We ran DFT-PBE on MgN4Si2Zn in Pc (remark: doubtful: it includes the strain energy of another functional's geometry) and found that its energy of mixing from ZnSiN2 and MgSiN2 in the Pna21 structure is -4.235 meV/atom.